When Ba1 Ge1 Na2 O4 (space group I$\bar{4}$2m) is calculated with HSE, the net spin moment is 0.0 μB/atom. We ran GGA-PBEsol on Ge2 Ru1 Y3 (space group Pnma) and found that its E$_f$ is -0.8 eV per atom. We ran r²SCAN on Gd1 Ni3 (space group R$\bar{3}$m) and found that its bulk modulus K is 139 GPa. When CuGaSnSe4 (space group I-4) is calculated with HSE, the calculated E$_g$ (direct) is 1.56 eV, the calculated energy gap including spin-orbit interaction is 1.47 eV, the crystallographic density D$_x$ is 5.30 g/cm³ and the E$_{hull}$ (compound itself excluded from the hull) is 6 meV/atom. Measurements on CuGaSnSe4 (tetragonal) find a band gap of 1.42 eV and a density of 5.49 g/cm³ (directly measured).